Calculated properties

zinc-blende GaN (F-43m) by HSE06 → calculated direct band gap 2.999 eV [experimental value: band gap 3.3 eV (zincblende, 0 K, direct)]
Zr2SiAsTe2 (P-4m2, tetragonal) by vdW-DF-cx → N(E) within ~0.2 eV of E_F 0.264 states/eV per atom
AlGa2B3N2P4 (Cm, monoclinic), (001)-plane biaxial strain: +0.75% by r2SCAN → volume 13 Å³ per atom
Mo2WTaS8 (P3m1, trigonal), (0001)-plane biaxial strain: +1.5% by HSE06+D3(BJ) → calculated energy band gap 0.0 eV
NiRuMo2 (Pmmm, orthorhombic) by MACE-MPA-0 (machine-learned potential) (remark: without LO-TO splitting) → highest optical phonon frequency at Γ 181 cm^-1
ordered CsSr0.5Ca0.5I3 (Fm-3m, cubic) by PBEsol → calculated direct band gap 3.649 eV
ordered MgSn0.5Ge0.5Se3 (R3, rhombohedral) by PBEsol → ΔE_f -0.6 eV per atom
Ag3SbO4 (P-43n, cubic), [110] axis strained by +2%, remaining dimensions unchanged by HSE12 (remark: doubtful) → calculated energy band gap 1.3 eV